Calculated properties

single Sc_Si substitutional defect in the first atomic layer of tetragonal MoSi2(110) with mixed Mo/Si termination by rev-vdW-DF2 → signed vertical distance of Sc above the clean slab's top atoms 0.66 Å, off-center displacement of Sc 0.66 Å, nearest Sc–Si separation 2.66 Å, nearest Sc–Mo separation 2.79 Å, Bader net atomic charge Q(Sc) 1.30 e, largest atomic displacement in the host lattice 0.10 Å
Sc replacing one Ni atom in the topmost atomic layer of the Ni-terminated (100) surface of δ-Ni2Si, c > a > b cell setting by rev-vdW-DF2 → signed vertical distance of Sc above the clean slab's top atoms 0.53 Å, off-center displacement of Sc 0.55 Å, nearest Sc–Si separation 2.65 Å, nearest Sc–Ni separation 2.70 Å, Bader net atomic charge Q(Sc) 1.36 e, largest atomic displacement in the host lattice 0.33 Å